DFT results

Si(100)-(2×1):H with H–Si–Si–H dimers, surface Si atom (bonded to H and 2 Si, and to S of the adsorbate; 0.1 Å above the adsorbate-free surface's top heavy atom) beside reacted COS (inserted into a surface Si-Si bond), surface concentration Γ = 0.85 nm⁻² by r2SCAN+rVV10 (remark: other products may be lower) => bond length Si-H 1.49 Å, bond length Si-Si 2.35 Å, bond length Si-S (to the adsorbate) 2.16 Å
clean Mo(110) surface, Si atom (in SiH; bonded to H, and to 4 Mo of the surface) of reacted SiHCl3 (split into SiH (on Mo) and 3 × Cl (on Mo)), surface concentration Γ = 0.89 nm⁻² by r2SCAN+rVV10 (remark: other products may be lower) => bond length Si-H 1.49 Å, shortest bond length Si-Mo (to the surface) 2.43 Å, longest bond length Si-Mo (to the surface) 2.77 Å, height above the adsorbate-free surface's top heavy atom 1.8 Å
bare NiSi (010) substrate (Pnma axes, b < a, c), surface Si atom (bonded to H, 4 Ni and Si, and to Al of the adsorbate; 0.1 Å below the adsorbate-free surface's top heavy atom) beside intact adsorbed AlH3(NMe3), surface concentration Γ = 0.89 nm⁻² by r2SCAN+rVV10 (remark: the thin slab distorts; the surface is metastable, as it has a lower form; at best metastable, as a reacted form is lower) => bond length Si-H 1.64 Å, shortest bond length Si-Ni 2.23 Å, longest bond length Si-Ni 2.62 Å, bond length Si-Si 2.44 Å, bond length Si-Al (to the adsorbate) 2.65 Å
Ru(0001)-(2×2) with 0.25 ML of O in hcp sites, Si atom (in SiH; bonded to H, and to O and 2 Ru of the surface) of reacted SiH3 (split into SiH2 (on O and Ru) and H (on Ru)), surface concentration Γ = 0.99 nm⁻² by r2SCAN+rVV10 (remark: other products may be lower) => bond length Si-H 1.48 Å, bond length Si-O (to the surface) 1.62 Å, shortest bond length Si-Ru (to the surface) 2.40 Å, longest bond length Si-Ru (to the surface) 2.47 Å, height above the adsorbate-free surface's top heavy atom 0.8 Å
pristine surface of amorphous InGaZnO₄, Si atom (bonded to 2 H and N, and to O of the surface) of intact adsorbed SiH3(NiPr2), surface concentration Γ = 0.86 nm⁻² by r2SCAN+rVV10 (remark: one small patch, and a learned potential made the glass; partly dissociated, with a bond stretched by over 18%; at best metastable, as a reacted form is lower; a bond of the surface opens) => bond length Si-H 1.48 Å, bond length Si-N 1.95 Å, bond length Si-O (to the surface) 1.67 Å, height above the adsorbate-free surface's top heavy atom 0.5 Å
α-cristobalite SiO₂(101) with 4.9 Q³ silanols/nm², Si atom (in H4NSi; bonded to 2 H and N, and to O of the surface) of the adsorbed product of the step O-SiH2(NEt2)* + NH3 → O-SiH2(NH2)* + HNEt2 (earlier: SiH2(NEt2)2 binds at O-H and loses NEt2 as HNEt2), surface concentration Γ = 0.61 nm⁻² by r2SCAN+rVV10 (remark: the product may have lower forms) => bond length Si-H 1.48 Å, bond length Si-N 1.74 Å, bond length Si-O (to the surface) 1.62 Å, height above the adsorbate-free surface's top heavy atom 1.5 Å
Si₀.₅Ge₀.₅(100)-(2×1):H with one H per dimer atom, surface Si atom (bonded to H and 2 Ge, and to O of the adsorbate; 0.3 Å above the adsorbate-free surface's top heavy atom) beside reacted N2O (split into N2 (with no bond to the surface) and O (on Si)), surface concentration Γ = 0.82 nm⁻² by r2SCAN+rVV10 (remark: one random arrangement of the alloy; other products may be lower) => bond length Si-H 1.49 Å, shortest bond length Si-Ge 2.37 Å, longest bond length Si-Ge 2.44 Å, bond length Si-O (to the adsorbate) 1.64 Å
pristine AlN (101̄0) facet, Si atom (in C4H13N2Si; bonded to H and 2 N, and to N of the surface) of reacted SiH(NMe2)3 (split into C4H13N2Si (on Al and N) and C2H6N (on Al)), surface concentration Γ = 1.08 nm⁻² by r2SCAN+rVV10 (remark: other products may be lower) => bond length Si-H 1.47 Å, shortest bond length Si-N 1.72 Å, longest bond length Si-N 1.93 Å, bond length Si-N (to the surface) 1.75 Å, height above the adsorbate-free surface's top heavy atom 1.8 Å
bare TiSi₂ (001) substrate (C54 phase), Si atom (in C8H21N2Si; bonded to H and 2 N, and to Si of the surface) of reacted SiH2(NHtBu)2 (split into C8H21N2Si (on Si and Ti) and H (on Si)), surface concentration Γ = 0.64 nm⁻² by r2SCAN+rVV10 (remark: the thin slab distorts; the surface is metastable, as it has a lower form; other products may be lower) => bond length Si-H 1.49 Å, bond length Si-N 1.81 Å, bond length Si-Si (to the surface) 2.30 Å, height above the adsorbate-free surface's top heavy atom 2.1 Å
surface-hydroxylated (0001) α-Al₂O₃ (areal density of bridging OH = 15.3 nm⁻²), Si atom (bonded to 2 H and 2 Cl, and to O of the surface) of intact adsorbed SiH2Cl2, surface concentration Γ = 0.73 nm⁻² by r2SCAN+rVV10 (remark: a bond of the surface opens) => bond length Si-H 1.47 Å, shortest bond length Si-Cl 2.25 Å, longest bond length Si-Cl 2.30 Å, bond length Si-O (to the surface) 1.74 Å, height above the adsorbate-free surface's top heavy atom 2.1 Å
pristine RuAl (110) facet, Si atom (in C4H11NSi; bonded to H and N, and to 2 Ru and Al of the surface) of reacted SiH3(NEt2) (split into C4H11NSi (on Al and Ru) and 2 × H (on Ru)), surface concentration Γ = 1.00 nm⁻² by r2SCAN+rVV10 (remark: other products may be lower) => bond length Si-H 1.50 Å, bond length Si-N 1.85 Å, shortest bond length Si-Ru (to the surface) 2.34 Å, longest bond length Si-Ru (to the surface) 2.35 Å, bond length Si-Al (to the surface) 2.60 Å, height above the adsorbate-free surface's top heavy atom 1.9 Å
gaseous diiodosilane (SiH2I2), Si atom (bonded to 2 H and 2 I), in the isolated-molecule limit by r2SCAN+rVV10 => bond length Si-H 1.48 Å, bond length Si-I 2.44 Å